Computed values

Formula, Space group, Functional, Remark, Enthalpy of mixing ΔH_mix from the C2/m end members MgSb2F8 and MgBi2F8 [meV atom⁻¹]
MgBiSbF8, Cm, optB86b-vdW, doubtful: the cell and its end members may not have kept one structure, 6.307